At the PBEsol ΔSCF on r2SCAN+rVV10 geometries level, a surface Al atom (bonded to 3 O, and to C of the adsorbate; 0.1 Å below the adsorbate-free surface's top heavy atom) beside reacted ZnEt2 (split into C2H5Zn (on O) and C2H5 (on Al)) on clean a-Al<sub>2</sub>O<sub>3</sub> slab (adsorbed at a surface density of 0.90 × 10¹⁴ per cm²) (remark: its lab check passed, but had no case like this; one small patch, and a learned potential made the glass; its calibration, in a metal, may not carry over; other products may be lower) shows a binding energy E<sub>b</sub> of the aluminum 2p3/2 level with respect to the vacuum level of the surface without adsorbates (calibrated to one measured line) of 78.94 eV.

At the r2SCAN ΔSCF on r2SCAN+rVV10 geometries level, a surface Al atom (bonded to 9 Al, and to W of the adsorbate; level with the adsorbate-free surface's top heavy atom) beside intact adsorbed WF6 on adsorbate-free Al(111) (adsorbed at a surface density of 0.91 × 10¹⁴ per cm²) (remark: its lab check passed, but had no case like this; partly dissociated, with a bond stretched by over 18%; at best metastable, as a reacted form is lower) shows an Al 2p3/2 BE (vs. E<sub>F</sub>, one-point calibration to experiment) of 72.27 eV, an Al 2p3/2 chemical shift referenced to the substrate's own Al 2p3/2 line of -0.38 eV, an Al 2p3/2 core-level shift excluding final-state screening, relative to the same line of the substrate of -0.38 eV and a screening component of the substrate-referenced aluminum 2p3/2 binding-energy shift of 0.00 eV.

According to r2SCAN ΔSCF on r2SCAN+rVV10 geometries, an Al atom (bonded to 3 Cl, and to 3 O of the surface) of intact adsorbed AlCl3 on AlN(0001) with OH (θ = 3/4) and H<sub>2</sub>O (θ = 1/4) coadsorbed on separate top-layer Al atoms (adsorbed at a surface density of 1.00 × 10¹⁴ per cm²) (remark: its lab check passed, but had no case like this; the slab has an unscreened polarization field; the surface is metastable, as it has a lower form; the slab's own field lowers the top's lines by roughly 0.55 eV against the substrate's; its calibration, in a metal, may not carry over; a bond of the surface opens) has a binding energy E<sub>b</sub> of the aluminum 2p3/2 level with respect to the vacuum level of the surface without adsorbates (calibrated to one measured line) of 79.34 eV.

At the PBEsol ΔSCF on r2SCAN+rVV10 geometries level, an Al atom (in CH3AlCl; bonded to C and Cl, and to 2 N and Ga of the surface) of reacted AlMe2Cl (split into CH3AlCl (on Ga and N) and CH3 (on Ga)) on bare (10-10) face of GaN (adsorbed at a surface density of 1.01 × 10¹⁴ per cm²) (remark: its lab check passed, but had no case like this; its calibration, in a metal, may not carry over; other products may be lower) shows a binding energy E<sub>b</sub> of the aluminum 2p3/2 level with respect to the vacuum level of the surface without adsorbates (calibrated to one measured line) of 78.79 eV.

According to PBEsol ΔSCF on r2SCAN+rVV10 geometries, an Al atom (bonded to H and 2 C, and to Cl of the surface) of intact adsorbed AlHMe2 on Si(100)-(2×1), with one Cl on each dimer atom (coverage 0.85 per nm²) (remark: its lab check passed, but had no case like this; its calibration, in a metal, may not carry over; at best metastable, as a reacted form is lower) has a binding energy E<sub>b</sub> of the aluminum 2p3/2 level with respect to the vacuum level of the surface without adsorbates (calibrated to one measured line) of 77.94 eV.

According to r2SCAN ΔSCF on r2SCAN+rVV10 geometries, an Al atom (in C4H10AlO; bonded to C and O, and to 3 O of the surface) of reacted AlMe2(OiPr) (split into C4H10AlO (on Ga and O) and CH3 (on Ga)) on clean β-Ga<sub>2</sub>O<sub>3</sub>(010) slab (adsorbed at a surface density of 0.73 × 10¹⁴ per cm²) (remark: its lab check passed, but had no case like this; the surface is metastable, as it has a lower form; its calibration, in a metal, may not carry over; other products may be lower) has a binding energy E<sub>b</sub> of the aluminum 2p3/2 level with respect to the vacuum level of the surface without adsorbates (calibrated to one measured line) of 79.08 eV.

At the PBEsol ΔSCF on r2SCAN+rVV10 geometries level, an Al atom (in C4H10AlO; bonded to O and C, and to 2 O of the surface) of the adsorbed product of the step O-H* + AlMe2(OiPr) → O-AlMe(OiPr)* + CH4 on amorphous Ta2O5 with 4.7 OH per nm² (coverage 0.79 per nm²) (remark: its lab check passed, but had no case like this; one small patch, and a learned potential made the glass; the surface is metastable, as it has a lower form; its calibration, in a metal, may not carry over; the product may have lower forms) shows a binding energy E<sub>b</sub> of the aluminum 2p3/2 level with respect to the vacuum level of the surface without adsorbates (calibrated to one measured line) of 78.05 eV.

At the r2SCAN ΔSCF on r2SCAN+rVV10 geometries level, an Al atom (bonded to 3 C, and to 3 W of the surface) of intact adsorbed AlMe3 on bare W(110) (coverage 0.88 per nm²) (remark: its lab check passed, but had no case like this; its calibration, in a metal, may not carry over; at best metastable, as a reacted form is lower) shows an Al 2p3/2 BE (vs. E<sub>F</sub>, one-point calibration to experiment) of 72.16 eV.

At the HSE06 ΔSCF on r2SCAN+rVV10 geometries level, an Al atom (in C2H6Al; bonded to 2 C, and to 2 As of the surface) of the adsorbed product of the step AlMe3 → AlMe2* + Me* on bare GaAs(110) (coverage 0.74 per nm²) (remark: its lab check passed, but had no case like this; its calibration, in a metal, may not carry over; the product may have lower forms) shows a binding energy E<sub>b</sub> of the aluminum 2p3/2 level with respect to the vacuum level of the surface without adsorbates (calibrated to one measured line) of 77.96 eV.

According to PBEsol ΔSCF on r2SCAN+rVV10 geometries, an Al atom (in AlCl2; bonded to 2 Cl, and to 2 N of the surface) of the adsorbed product of the step N-H* + AlCl3 → N-AlCl2* + HCl on fully NH-covered TiN(111), with NH on the N sites that continue the bulk lattice (adsorbed at a surface density of 1.08 × 10¹⁴ per cm²) (remark: its lab check passed, but had no case like this; an idealized termination; its calibration, in a metal, may not carry over; the product may have lower forms) has an Al 2p3/2 BE (vs. E<sub>F</sub>, one-point calibration to experiment) of 74.04 eV.

At the r2SCAN ΔSCF on r2SCAN+rVV10 geometries level, an Al atom (bonded to 3 O of the surface) of the adsorbed product of the step O-H* + (O)2AlMe* → (O)3Al* + CH4 (earlier: AlMe3 monomer binds at O-H and loses Me as CH4, then the grafted group loses Me as CH4 to another O-H) on non-crystalline SiO<sub>2</sub> carrying 4.1 OH per nm² of surface (adsorbed at a surface density of 0.69 × 10¹⁴ per cm²) (remark: its lab check passed, but had no case like this; one small patch, and a learned potential made the glass; the surface is metastable, as it has a lower form; its calibration, in a metal, may not carry over; the product may have lower forms) shows a binding energy E<sub>b</sub> of the aluminum 2p3/2 level with respect to the vacuum level of the surface without adsorbates (calibrated to one measured line) of 81.69 eV.

At the r2SCAN ΔSCF on r2SCAN+rVV10 geometries level, an Al atom (bonded to 3 N, and to 3 Mo of the surface) of intact adsorbed Al(NMe2)3 on bare Mo(110) (coverage 0.89 per nm²) (remark: its lab check passed, but had no case like this; its calibration, in a metal, may not carry over) shows an Al 2p3/2 BE (vs. E<sub>F</sub>, one-point calibration to experiment) of 73.43 eV.

At the PBEsol ΔSCF on r2SCAN+rVV10 geometries level, an Al atom (in C2H6Al; bonded to 2 C, and to 2 Cl of the surface) of reacted AlMe3 (split into C2H6AlCl (with Cl from the slab, on Cl) and CH3 (on Si)) on Cl-terminated Si<sub>0.5</sub>Ge<sub>0.5</sub>(100)-(2×1) (one Cl per dimer atom) (adsorbed at a surface density of 0.82 × 10¹⁴ per cm²) (remark: its lab check passed, but had no case like this; one random arrangement of the alloy; its calibration, in a metal, may not carry over; other products may be lower) shows a binding energy E<sub>b</sub> of the aluminum 2p3/2 level with respect to the vacuum level of the surface without adsorbates (calibrated to one measured line) of 78.77 eV.

At the r2SCAN ΔSCF on r2SCAN+rVV10 geometries level, an Al atom (in AlCl2; bonded to 2 Cl, and to 2 O of the surface) of reacted AlCl3 (split into AlCl2 (on O and Zn) and Cl (on Zn)) on (0001)-oriented wurtzite-phase ZnO, surface-hydroxylated to 5.6 bridging OH groups/nm² (adsorbed at a surface density of 0.92 × 10¹⁴ per cm²) (remark: its lab check passed, but had no case like this; the slab has an unscreened polarization field; the slab's own field lowers the top's lines by roughly 0.2 eV against the substrate's; its calibration, in a metal, may not carry over; other products may be lower) shows a binding energy E<sub>b</sub> of the aluminum 2p3/2 level with respect to the vacuum level of the surface without adsorbates (calibrated to one measured line) of 77.92 eV.